Simulation summary

LiBaGaP2 in C2/m, monoclinic
functional: PET-OMat-S (machine-learned potential)
frequency of the lowest Γ-point optical mode (negative values denote imaginary frequencies): 59.79 cm^-1

SrNiAl2 in Cmcm, (110) surface, 7.7 Å film
functional: HISS
mean density of states in a window of roughly ±0.2 eV centred on EF: 0.374 states/eV per atom

LiGeBiTe3 in P3m1, Sb substituting for Bi, 1 in 4
functional: DFT-PBEsol
ΔE_sub: 0.25 eV

Zr4TiC5 in R-3m, rhombohedral, neutral Ti_Zr defect (site 1 of 2), 30-atom host supercell
functional: DFT (LDA)
mean density of states in a window of roughly ±0.4 eV centred on EF: 0.176 states/eV per atom

tetragonal MnRh2Sb
functional: MACE-MPA-0 (machine-learned potential)
frequency of the lowest Γ-point optical mode (negative values denote imaginary frequencies): 91.11 cm^-1

SrCo2Ga2 in I4/mmm, (100) surface, 4.1 Å film
functional: HISS
remark: doubtful
spin polarisation in the vicinity of the Fermi level: -0.56 %

CaAu3Zn3 in P63/m
functional: DFT-PBEsol
atomic volume: 17.8 Å^3/atom

Ir3Si in I4/mcm, (101) surface, 4.4 Å film
functional: DFT-r2SCAN
mean NN distance: 2.397 Å
separation of the film's two opposite outermost atomic planes: 2.380 Å
shortest interatomic distance d_min: 2.372 Å

TiNb3Co7Cu in R3m, rhombohedral, Li_Cu defect, site fraction 1/4
functional: optPBE-vdW
mean density of states in a window of roughly ±0.4 eV centred on EF: 1.404 states/eV per atom

Hf3VC2As2 in P3m1, trigonal, neutral Vac_Hf defect (site 1 of 3), 32-atom host supercell
functional: DFT-r2SCAN
mean density of states in a window of roughly ±0.4 eV centred on EF: 0.462 states/eV per atom

Gd2Ge2O7 in C2/m, N substituting for O (site 3 of 3), 1 in 21
functional: DFT-PBEsol
computed largest energy gap near the Fermi level: 2.075 eV
computed HOMO-LUMO energy gap ΔEHL: 0.904 eV

YNi2CuGa4 in R-3m, rhombohedral, (11-20) surface plane, t_film = 8.1 Å
functional: HSEsol
workfunction: 4.35 eV

Zn4SSe3 in Cm, monoclinic
functional: LC-ωPBE
computed bandgap: 7.27 eV

Pd7ZnAs2Te2 in I4/mmm, tetragonal
functional: MS-B86bl
mean density of states in a window of roughly ±0.4 eV centred on EF: 0.409 states/eV per atom

IrF3 in R-3c
functional: HSEsol
computed lowest direct bandgap: 3.233 eV

pyrite-type SnO2 in Pa-3, cubic, Ta_Sn defect, site fraction 1/8
functional: SevenNet-0 (machine-learned potential)
ΔE_sub: -3.50 eV

TaNb2C3 in P4/nmm
functional: PET-OMAD-S (machine-learned potential)
frequency of the lowest Γ-point optical mode (negative values denote imaginary frequencies): 76.03 cm^-1

In7Al28As12S2Sb21 in P1, triclinic, far configuration
functional: DFT-r2SCAN
remark: doubtful
pair binding energy (negative = bound): 0.097 eV

CoNi3Cu2 in P3m1, trigonal
functional: DFT-PBEsol
mean density of states in a window of roughly ±0.2 eV centred on EF: 0.965 states/eV per atom
spin polarisation in the vicinity of the Fermi level: -60.84 %
polycrystalline shear modulus in the Voigt-Reuss-Hill approximation: 91.70 GPa
Hill-averaged Young's modulus: 240.1 GPa
elastic tensor component C11: 369.3 GPa
elastic tensor component C12: 147.7 GPa

In2NSb in Pmc21, orthorhombic
functional: PET-OMat-S (machine-learned potential)
heat of formation: 0.15 eV/atom

Hf2TiN in Immm
functional: DFT-PBEsol
atomic volume: 15.9 Å^3/atom

Sc3IrGa2Al3, (10-10) film, about 12 Å thick (on the ordered crystal's own axes), with In for the outermost Ga
functional: BEEF-vdW
mean density of states in a window of roughly ±0.2 eV centred on EF: 0.778 states/eV per atom

V2Co in I4/mcm, tetragonal
functional: DFT-PBEsol
atomic volume: 12.2 Å^3/atom

Ta4CoP in P4/mcc, tetragonal, C_P defect, site fraction 1/4
functional: DFT-r2SCAN
lattice constant a: 6.049 Å
unit-cell parameter c: 4.968 Å
mean distance between the dopant and its 10 nearest neighbours: 2.531 Å
volumetric strain based on volume per atom: -1.945 %